Calculated properties

Calculations on bis(ethylcyclopentadienyl)ruthenium adsorbed on a full inhibitor layer of butylphosphonic acid (bound by BuPO3H2 + OH* → PC4H10O3* + H2O; 3.4 per nm²) on amorphous SiO2 surface with an OH density of 4.1 nm⁻² (surface cell area 1.45 nm², p = 10 Pa) with transition-state theory on ωB97M-V//r2SCAN+rVV10 (remark: not checked against measurements; one patch of a glass that a learned potential made; the slab has a lower form; with estimated vibrations) yield a log10(θ) at adsorption-desorption equilibrium for the intact molecule, 250 °C, reactions ignored of -6.9.